DFT results

With PBEsol+DMFT, we obtain for PtNi4 in I4/m (-3% uniaxial strain along [110]) a max. long-lived d moment (PM state) of 0.330 Bohr magnetons, a largest instantaneous d-shell moment m<sub>inst</sub> of 1.051 Bohr magnetons and a quasiparticle mass renormalization of 2.048.